{"compound": "tetragonal ZrO2", "system": "scandium atom occupying a zirconium lattice site", "method": "HSE06 hybrid DFT", "charge-state transition level (1+/1-) referenced to the VBM [eV]": 1.50, "charge-state transition level (1+/1-) under the CBM [eV]": 4.22}
{"compound": "HgCdSe2(010) slab", "space_group": "#31", "system": "top layer half a layer of HgSe, then HgSe, from the bulk band edges", "method": "r2SCAN+rVV10", "CBM depth below vacuum [eV]": 5.50}
{"compound": "NiAs-type TiS(0001) slab", "system": "top layer half a layer of S, then Ti", "method": "r2SCAN meta-GGA", "E_surf [J m⁻²]": 1.65}
{"compound": "4H-SiC", "space_group": "P63mc", "system": "P on Si's site next to a vacancy of Si", "method": "HSE06 hybrid DFT", "remark": "P_Si–v_Si(+1) can rearrange into a lower defect; P_Si–v_Si can rearrange into a lower defect", "charge-state transition level (1+/0) referenced to the VBM [eV]": 0.82, "charge-state transition level (1+/0) under the CBM [eV]": 2.32}
{"compound": "Zr2Ga3", "space_group": "#43", "system": "isolated Mn impurity", "method": "r2SCAN meta-GGA", "remark": "it replaces Ga", "solution energy at the solubility limit [eV]": 0.30, "volume change of the host lattice [Å³ per solute atom]": 0.9, "solute magnetic moment [Bohr magnetons]": 3.5}
{"compound": "alpha-CoC2O4·2H2O(001) slab", "system": "top layer 2 O, then CH2, pattern: 1 of 2 that end so, from the bulk band edges", "method": "HSE06 hybrid DFT", "VBM depth below vacuum [eV]": 8.28}
{"compound": "Cu0.375Ag0.625AlS2", "space_group": "I-42d", "system": "random alloy", "method": "r2SCAN meta-GGA", "atomic volume [Å^3/atom]": 20.1}
{"compound": "Sr3Sc2O6", "space_group": "#139", "system": "oxygen vacancy defect, site 8g at 0 0.5 0.08", "method": "r2SCAN with HSE06 band edges", "remark": "further charges may be stable", "300 K emission peak width (FWHM) for capture of a VBM hole by the +1 charge state [eV]": 0.67}
{"compound": "BaZrGeO5", "space_group": "C2/c", "system": "(110) surface, ending in O over Ba, from the bulk band edges", "method": "HSE06 hybrid DFT", "CBM depth below vacuum [eV]": 2.81}
{"compound": "Ag2VO(P2O7)", "space_group": "#14", "system": "(100) surface, top layer O (out of AgO), then Ag (out of AgO) and OP", "method": "r2SCAN+U", "local moment on the vanadium atoms nearest the surface [Bohr magnetons]": 0.76}
{"compound": "V3GeC(001) slab", "space_group": "#63", "system": "top layer VGe, then V", "method": "r2SCAN meta-GGA", "work function Φ [eV]": 4.23}
{"compound": "BiB2O4F", "space_group": "#145", "system": "tin atom occupying a bismuth lattice site", "method": "r2SCAN with HSE06 band edges", "full width at half maximum of the emission band at 300 K for electron capture at charge 0 [eV]": 0.79}
{"compound": "CuBrCl4", "space_group": "#15", "method": "HSE06 hybrid DFT", "calculated band gap of the monolayer [eV]": 1.12}
{"compound": "Sn3TeSe8", "space_group": "#166", "system": "tin-on-selenium antisite, site 18h at 0.16 0.84 0.08, in the growth that favours it most", "method": "r2SCAN+rVV10 with HSE06 band edges", "formation energy in the +4 charge state with the Fermi level at the valence band maximum [eV]": 2.04, "formation energy in the +3 charge state with the Fermi level at the valence band maximum [eV]": 1.41, "formation energy in the +1 charge state with the Fermi level at the valence band maximum [eV]": 1.84}
{"compound": "O3-type KCrO2(10-14) slab", "system": "top layer O, then KCr", "method": "r2SCAN+U", "surface relaxation Δz of the outer O atoms (relative to the slab center, outward positive) [Å]": -0.07}
{"compound": "rhombohedral InSe", "system": "oxygen atom occupying a selenium lattice site, site 3a at 0 0 0.49, in the growth that favours it most", "method": "r2SCAN+rVV10 with HSE06 band edges", "midgap formation energy [eV]": 0.88}
{"compound": "chalcopyrite ZnSiAs2", "space_group": "I-42d", "system": "P on Si's site", "method": "HSE06 hybrid DFT", "charge-state transition level (1+/0) referenced to the VBM [eV]": 1.38, "charge-state transition level (1+/0) under the CBM [eV]": 0.39, "charge-state transition level (0/1-) referenced to the VBM [eV]": 1.47, "charge-state transition level (0/1-) under the CBM [eV]": 0.30}
{"compound": "Mg2ZnMoN4(112) slab", "space_group": "#121", "system": "top layer 3 N, then Mg2ZnMo, from the bulk band edges", "method": "HSE06 hybrid DFT", "VBM depth below vacuum [eV]": 6.90}
{"compound": "AuNb2S6", "space_group": "#12", "method": "r2SCAN+rVV10", "exfoliation energy normalised by in-plane area [meV Å⁻²]": 22.5, "exfoliation energy per atom [meV per atom]": 76, "Fermi-level DOS of the isolated layer [per eV per atom]": 0.21, "monolayer WF [eV]": 5.36, "layer thickness z_max − z_min from atomic coordinates [Å]": 3.70}
{"compound": "zinc-blende GaSb", "system": "gallium-on-antimony antisite adjacent to a gallium-on-antimony antisite", "method": "HSE06 hybrid DFT", "charge-state transition level (2-/3-) referenced to the VBM [eV]": 0.63, "charge-state transition level (2-/3-) under the CBM [eV]": 0.12}
{"compound": "Fe5SiB2(001) slab", "space_group": "#140", "system": "top layer half a layer of Si, then 2 Fe", "method": "r2SCAN meta-GGA", "work function Φ [eV]": 4.69}
{"compound": "Ni2SiO4 spinel(111) slab", "system": "top layer half a layer of Ni, then 4 O", "method": "r2SCAN+U", "local moment on the nickel atoms nearest the surface [Bohr magnetons]": 1.52}
{"compound": "β-Y2Si2O7", "space_group": "C2/m", "system": "Si vacancy", "method": "HSE06 hybrid DFT", "charge-state transition level (2-/4-) referenced to the VBM [eV]": 3.62, "charge-state transition level (2-/4-) under the CBM [eV]": 2.98}
{"compound": "Hf2ZrPt4Sb4", "space_group": "#121", "system": "oxygen atom occupying an antimony lattice site, site 4c at 0 0.5 0", "method": "r2SCAN with HSE06 band edges", "remark": "further charges may be stable", "unpaired electron count at charge 0": 1, "unpaired electron count at charge -1": 0.00, "unpaired electron count at charge -2": 1}